Calculations on Mo₂Y₂O₇ (I4₁/a, tetragonal) with r2SCAN+U yield a crystal density of 5.86 g/cm³ and a ΔE vs. competing phases of -24 meV per atom. In the lab, TiFe2O5 (pseudobrookite, Cmcm) shows a density of 4.36 g/cm³. With r2SCAN+U, we obtain for TiFe₂O₅ (Cmc2₁, orthorhombic) a crystal density of 3.05 g/cm³ and a ΔE vs. competing phases of 174 meV per atom. Calculations on VInO₃ (P1̄, triclinic) with r2SCAN+U yield a crystal density of 6.04 g/cm³ and a ΔE vs. competing phases of 34 meV per atom. With r2SCAN+rVV10, we obtain for Sc₃BiTe₆ (Cm, monoclinic) a crystal density of 5.79 g/cm³, a ΔE vs. competing phases of 20 meV per atom and an E_coh of 4.15 eV per atom. With r2SCAN, we obtain for MoCaSrO₅ (P2₁/c, monoclinic) a crystal density of 4.85 g/cm³ and an E_coh of 5.79 eV per atom. With r2SCAN+rVV10, we obtain for Bi₃CoCa₈N₃ (P4/mmm, tetragonal) a crystal density of 5.26 g/cm³, a ΔE vs. competing phases of 31 meV per atom, an E_coh of 4.07 eV per atom and a total DOS at the Fermi energy of 0.09 per eV per atom. Calculations on IrCo₆ (Fm3̄m, cubic) with r2SCAN yield a crystal density of 10.10 g/cm³, a ΔE vs. competing phases of 244 meV per atom, an E_coh of 4.83 eV per atom and a total DOS at the Fermi energy of 0.71 per eV per atom. With r2SCAN, we obtain for GaMnSi (P4/nmm, tetragonal) a crystal density of 7.01 g/cm³, a ΔE vs. competing phases of 96 meV per atom and an E_coh of 3.71 eV per atom. With r2SCAN, we obtain for Mn₆MoSc₂ (I4₁/amd, tetragonal) a crystal density of 6.03 g/cm³, a ΔE vs. competing phases of 94 meV per atom, an E_coh of 3.68 eV per atom and a total DOS at the Fermi energy of 0.94 per eV per atom. With r2SCAN+rVV10, we obtain for Bi₅Ni₂ScY₂ (I4̄m2, tetragonal) a crystal density of 9.33 g/cm³, a ΔE vs. competing phases of 51 meV per atom, an E_coh of 4.17 eV per atom and a total DOS at the Fermi energy of 0.43 per eV per atom. With r2SCAN, we obtain for Zr₃GaN₅ (P6₃/mmc, hexagonal) a crystal density of 5.85 g/cm³, a ΔE vs. competing phases of 217 meV per atom and an E_coh of 6.21 eV per atom. Experimentally, Fe2P (Pnma) has a density of 6.86 g/cm³ (allabogdanite). With r2SCAN, we obtain for Co2Si-type Fe₂P a crystal density of 7.12 g/cm³, a ΔE vs. competing phases of 7 meV per atom, an E_coh of 4.56 eV per atom and a total DOS at the Fermi energy of 0.23 per eV per atom. With r2SCAN+rVV10, we obtain for Ta₂AgYTe₆ (Cm, monoclinic) a crystal density of 7.78 g/cm³, a ΔE vs. competing phases of 128 meV per atom, an E_coh of 4.48 eV per atom and a total DOS at the Fermi energy of 0.43 per eV per atom. Calculations on AlScPdTe₅ (P4/nmm, tetragonal) with r2SCAN+rVV10 yield a crystal density of 6.44 g/cm³, a ΔE vs. competing phases of 291 meV per atom, an E_coh of 3.57 eV per atom and a total DOS at the Fermi energy of 0.34 per eV per atom. With r2SCAN, we obtain for Mo₆Ni₂N₉ (P6₃/mcm, hexagonal) a crystal density of 7.97 g/cm³, a ΔE vs. competing phases of 29 meV per atom, an E_coh of 5.50 eV per atom and a total DOS at the Fermi energy of 0.12 per eV per atom. With r2SCAN+rVV10, we obtain for MoNbAlO₇ (C2/m, monoclinic) (no spin) a crystal density of 4.16 g/cm³ and an E_coh of 6.26 eV per atom.